Calculated properties

[r2SCAN] ordered Ta0.2Nb1.8C (P3m1), Si on the C site (SiC) (site 5 of 5), 20% Si: D(E) averaged from about 0.4 eV below to about 0.4 eV above E_F = 0.479 states/eV per atom
[HISS] Ag2GaS3 (Cc): D(E) averaged from about 0.4 eV below to about 0.4 eV above E_F = 0.409 states/eV per atom
[HSE06] Sc5CN4 (I4/m), neutral N vacancy (VN), 30-atom cell (remark: doubtful: the average over energy may be far from the value at the Fermi level itself, and can even change the other way): D(E) averaged from about 0.4 eV below to about 0.4 eV above E_F = 0.050 states/eV per atom
[MS-PBEl] SrPdZnGe2 (I-4m2): D(E) averaged from about 0.4 eV below to about 0.4 eV above E_F = 0.331 states/eV per atom